Crystal, Symmetry, Method, Result
ordered Mg0.5Hg0.5Se, "P-4m2, no. 115", r2SCAN with spin-orbit coupling, share of the conduction edge's spins on one axis in r2SCAN 50 %; overall share of the conduction edge's spins on one axis in r2SCAN 50 %; valley splitting of the valence edge in r2SCAN 0.000 meV
defect chalcopyrite Hg2GeSe4, "I-4, no. 82", r2SCAN with spin-orbit coupling, share of the conduction edge's spins on one axis in r2SCAN 50 %; spin splitting at the conduction edge in r2SCAN 0.000 meV; spin splitting at the valence edge in r2SCAN 0.000 meV; split-off energy of the valence edge in r2SCAN 0.303 eV; linear coefficient of the conduction edge's spin splitting in r2SCAN 0.08 eV Å
IrAsSe, Pmn21, r2SCAN with spin-orbit coupling, share of the conduction edge's spins on one axis in r2SCAN 100 %; spin splitting at the conduction edge in r2SCAN 152 meV; spin splitting at the valence edge in r2SCAN 7 meV
Li2HgI4, Pmm2, r2SCAN with spin-orbit coupling, share of the conduction edge's spins on one axis in r2SCAN 98 %; spin splitting at the conduction edge in r2SCAN 75 meV; share of the valence edge's spins on one axis in r2SCAN 72 %; spin splitting at the valence edge in r2SCAN 29 meV; linear coefficient of the conduction edge's spin splitting in r2SCAN 1.12 eV Å
hexagonal LiZnSb, -, r2SCAN with spin-orbit coupling, share of the conduction edge's spins on one axis in r2SCAN 50 %; spin splitting at the conduction edge in r2SCAN 4 meV; share of the valence edge's spins on one axis in r2SCAN 50 %; spin splitting at the valence edge in r2SCAN 42 meV; split-off energy of the valence edge in r2SCAN 0.667 eV
Nb3TeBr7, "P3m1, no. 156", r2SCAN with spin-orbit coupling, share of the conduction edge's spins on one axis in r2SCAN 77 %; spin splitting at the conduction edge in r2SCAN 4 meV; share of the valence edge's spins on one axis in r2SCAN 64 %; spin splitting at the valence edge in r2SCAN 4 meV; linear coefficient of the conduction edge's spin splitting in r2SCAN 0.05 eV Å
MgIn2Te4, "I-4, no. 82", r2SCAN with spin-orbit coupling, share of the conduction edge's spins on one axis in r2SCAN 50 %; spin splitting at the conduction edge in r2SCAN 1 meV; spin splitting at the valence edge in r2SCAN 2 meV; split-off energy of the valence edge in r2SCAN 0.783 eV; Rashba coefficient of the conduction edge in r2SCAN 0.18 eV Å
beta-Cu2HgI4, "I-42m, no. 121", r2SCAN with spin-orbit coupling, share of the conduction edge's spins on one axis in r2SCAN 50 %; spin splitting at the conduction edge in r2SCAN 4 meV; spin splitting at the valence edge in r2SCAN 2 meV; split-off energy of the valence edge in r2SCAN 0.430 eV; Rashba coefficient of the conduction edge in r2SCAN 0.28 eV Å
InPbPSe, "P3m1, no. 156", r2SCAN with spin-orbit coupling, share of the conduction edge's spins on one axis in r2SCAN 50 %; spin splitting at the conduction edge in r2SCAN 11 meV; spin splitting at the valence edge in r2SCAN 56 meV; Rashba coefficient of the conduction edge in r2SCAN 0.46 eV Å; valley splitting of the valence edge in r2SCAN 0.000 meV